Calculated properties

[DFT (r2SCAN)] NiAs-type CrTe [P63/mmc], (10-10) surface, 3.5 Å film: net spin moment = 2.00 Bohr magnetons per atom
[hybrid DFT (HSE06)] FeAlF5 [Immm, #71]: net spin moment = 0.57 Bohr magnetons per atom